When the reaction Mo((CH3)3CN)2(C2H5)Cl* → Mo((CH3)3CN)2(C2H4)Cl* + H* on Mo(110) is calculated with optB88-vdW//rev-vdW-DF2 (remark: this method puts whole depositions too far uphill; a bond is so stretched that an adsorbate may be little more than its pieces), the ΔE_rxn (species adsorbed separately) is -0.59 eV.
We ran r²SCAN-D4//ωB97X-D3(BJ) on gaseous W(CO)(N2) (name: carbonyl(dinitrogen)tungsten) (remark: not checked against measurements; a ground state's spin is unsure) and found that its VIE is 7.11 eV, its adiabatic ionisation energy is 7.07 eV and its AEA is 1.66 eV.
We ran LAK on r²SCAN geometries on Si3Ge (P-4m2) with Sb on 4.17% of the Si sites (1.5×10²¹ cm⁻³) (ordered alloy, periodic array of neutral dopants, site beside 2 Si and 2 Ge, at the undoped r2SCAN lattice, site symmetry mm2, no spin-orbit coupling) (remark: not checked against measurements; another form is close in energy, and other methods may prefer it) and found that its ratio of free-electron concentration to dopant concentration is 1.
We ran r²SCAN on an In atom (bonded to 6 O; 3.79 Å from the defect) at an O vacancy holding one H (charge -1; as H on metal; the missing O was bonded to 2 In and 2 Ga; nearest metals In at 2.0 Å, In at 2.3 Å, Ga at 2.3 Å, Ga at 2.3 Å and In at 2.9 Å) in amorphous oxide with a metal composition of In:Ga:Zn = 3:2:1 (remark: not checked against measurements; a learned potential made the glass; it may ionize in a larger cell; metals trap two of the electrons, and in HSE06 such forms are almost never as stable as charge +1; without the cell's charged background, about 0.2 eV higher per unit of positive charge; with the core hole its sign may differ) and found that its initial-state contribution to the In 1s binding energy shift from the average over In atoms in the defect-free film is 0.14 eV and its initial-state chemical shift of the In 1s XPS binding energy from the same atom's defect-free value is -0.06 eV.